Q: What does harmonic transition-state theory on RPBE//rev-vdW-DF2 give for the reaction cyclo[CH2CH2CHCHCH]* → CpH* + H* on Ni/Si-terminated NiSi(111)?
A: The decadic logarithm of the forward rate coefficient in s⁻¹ at 200 °C is -1.5, the decadic logarithm of the forward rate coefficient in s⁻¹ at 300 °C is 1.0, the decadic logarithm of the forward rate coefficient in s⁻¹ at 400 °C is 2.8 and the log10 of the reverse rate constant in s⁻¹ at 300 °C, per site at unit coverages is 4.3.

Task: estimate the rev-vdW-DF2 result for Ge in place of one Mo atom 0.7 Å below the Mo(111) surface.
Answer: z(Ge) − z(top atoms of clean surface) -0.55 Å, Ge displacement from the ideal lattice site 0.18 Å, distance from the germanium atom to its nearest molybdenum neighbor 2.68 Å, Ge Bader charge -0.55 e and largest atomic displacement in the host lattice 0.07 Å

Q: What does DFT-HSE06 give for Fe(Zr) in monoclinic ZrO2 (charge -1, spin 5/2, about C1 symmetry, nucleus: O with 1 Fe at 1.96 Å and 2 Zr at 2.03 to 2.14 Å, 1.96 Å from the atom with the most spin)?
A: The ¹⁷O isotropic hyperfine coupling constant is -14.1 MHz, the uniaxial hyperfine constant b of the oxygen-17 nucleus (A∥ = a + 2b) is -2.78 MHz, the e²qQ/h for ¹⁷O is -1.51 MHz, the EFG asymmetry parameter η is 0.35, the spin-up minus spin-down electron count in the atom's Voronoi cell is 0.141 electrons and the PAW-sphere s spin population of the atom is 0.009 electrons.

Q: What does rev-vdW-DF2 give for the band of the skeletal bend at Si bonded to C and three O (the higher in wavenumber of 2 such; one mode per cell) at the reacting site after the step O-H* + SiPh(OMe)3 → O-SiPh(OMe)2* + MeOH on a-SiO2 surface at a coverage of 4.1 OH/nm² (1.5 nm² cell) (remark: not checked against measurements; one small patch, and a learned potential made the glass; the product may have lower forms; less sure, as it couples to atoms that were held)?
A: The surface-normal component of the infrared intensity per cell is 8.9 km/mol.

Q: What does r2SCAN + Landauer transport give for the hcp-Ti(0001)/hcp-Ru(0001) interface (mean of 3 small samples, listed from the bottom up, matched at 13:16 surface cells, strained by up to 1.1%, each crystal's close-packed rows turned from the last one's by 14°, with about 25% of the atoms exchanged at random between the two interfacial planes) (remark: this method missed its lab check on sharp joins of pure metals; the mixing is imposed, and needn't be stable; may not be converged)?
A: The area-normalized resistance is 1.87 fΩ m².

Q: What does rev-vdW-DF2 give for adsorbed CH2NH on Si/Ti-terminated Ti5Si3(0001) (remark: this method missed its lab check on binding energies; the program warned about an electronic state)?
A: The ΔG_ads (harmonic approximation, 200 °C, 10 Pa) is -1.52 eV, the ΔG_ads (harmonic approximation, 300 °C, 10 Pa) is -1.25 eV and the ΔG_ads (harmonic approximation, 400 °C, 10 Pa) is -0.98 eV.

Q: What does r2SCAN on PBEsol geometries give for substitutional Ti on the Ir site at the 1/2⟨110⟩ edge dislocation in Ir [Fm-3m] (Burgers vector 1/2⟨110⟩, line along ⟨112⟩, glide plane (111), one defect per 9.4 Å of line) (remark: this method missed its lab check in other metals)?
A: The segregation energy to the dislocation, sign chosen so that positive means attraction is 0.54 eV.

Task: estimate the DFT-HSE06 result for LuPtAs [P63/mmc] (r2SCAN structure).
Answer: mean Fermi velocity v_F 7.92 ×10⁵ m/s

Q: What does LAK on r2SCAN geometries give for a Ga atom (with a share of the trapped electrons; neighbours O at 1.84, 1.89 and 2.01 Å; nearest metal Ga at 2.42 Å; 2.49 Å from the defect) at an O vacancy holding one H (charge -1; as H on metal; the missing O was bonded to 3 Ga; nearest metals Ga at 1.8 Å, Ga at 2.4 Å, Ga at 2.5 Å, Ga at 2.6 Å and Zn at 3.0 Å) in Ga-Zn-O in the amorphous phase (Ga:Zn at. ratio 2:1) (remark: such values missed their lab check; a learned potential made the glass; metals trap two of the electrons, and in HSE06 such forms are almost never as stable as charge +1)?
A: The ⁷¹Ga quadrupole coupling C_Q (eQV_zz/h) is -32.6 MHz and the EFG asymmetry parameter η is 0.62.

Task: estimate the rev-vdW-DF2 result for the reaction Al(CH3)2Cl* + CoCl2* → Al(CH3)2Cl2* + CoCl* on the Al/Co-terminated CoAl(110) surface (remark: this method missed its lab check; close to its periodic image, so may depend on the cell's size; only an estimate, as no saddle converged).
Answer: E_TS − E_IS, with the reactants adsorbed separately as the initial state 0.25 eV

Task: estimate the DFT-r2SCAN result for Al-substituting Cu at the [001] symmetric tilt Σ5 (310) grain boundary in CsCl-type IrAl (one solute atom per 0.85 nm²) (remark: not checked against measurements).
Answer: energy of the solute at its most stable segregation site minus that on a substitutional site in bulk IrAl -0.06 eV

Q: What does harmonic transition-state theory on r2SCAN+rVV10//rev-vdW-DF2 give for the reaction Rh(CO)* → Rh* + CO* on Si-terminated MnP-type RhSi(011) (axes b < a < c) (remark: the same calculation in rev-vdW-DF2 missed its lab check on barriers)?
A: The decadic logarithm of the forward rate coefficient in s⁻¹ at 200 °C is -1.3, the decadic logarithm of the forward rate coefficient in s⁻¹ at 300 °C is 1.1, the decadic logarithm of the forward rate coefficient in s⁻¹ at 400 °C is 2.9 and the log10 of the reverse rate constant in s⁻¹ at 300 °C, per site at unit coverages is 10.1.

Task: estimate the DFT-PBEsol result for disorder due to antisite defects in RuAl [Pm-3m] (long-range order parameter 0.91, where 1 is ordered and 0 random).
Answer: volumetric mass density 7.99 g/cm3 and volume dilatation referred to a perfect lattice of as many sites (uncertain by no less than 0.5 percentage points) 0.8 %

Task: estimate the DFT-PBEsol result for wurtzite GaN with Ca on 4.17% of the cation sites and Nb on 2.08% of the cation sites (stress-free, one quasi-random Ga45Ca2NbN48 cell, uniform polarization reversal through the layered hexagonal structure) (remark: not checked against measurements).
Answer: activation barrier for ferroelectric switching 401.1 meV per formula unit, energy of the switched state relative to the initial state, with the dopant sites unchanged 0.7 meV per formula unit and c-axis spontaneous polarization, half the polarization change on switching 130.6 μC cm⁻²

Q: What does rev-vdW-DF2 give for Ti(HF)(NH)F2 adsorbed on N/Ti-terminated TiN(100) (remark: some starts fell apart, so it may be short-lived)?
A: The nearest surface N distance from adsorbate Ti is 1.94 Å, the shortest Ti-Ti bond length at the adsorbate/surface interface is 2.75 Å, the nearest surface Ti distance from adsorbate F is 2.18 Å, the nearest surface Ti distance from adsorbate N is 2.09 Å, the longest intra-adsorbate Ti-F bond length is 2.40 Å and the d(F–H) in the adsorbate is 1.02 Å.

Q: What does BEEF-vdW on rescaled rev-vdW-DF2 geometries give for atomic F on the Si-terminated NiSi2(111) surface (2.0 F atoms/nm², most stable site) (remark: the same calculation in rev-vdW-DF2 missed its lab check on pure metals)?
A: The adsorption energy (F taken from gaseous HF minus ½ H2, negative if exothermic) is -1.52 eV.